Calculated properties

Task: estimate the PBE result for the (10-11) surface of BaCd2Sb2 (space group P-3m1) (3.7 Å film).
Answer: E_surf 0.3 J/m²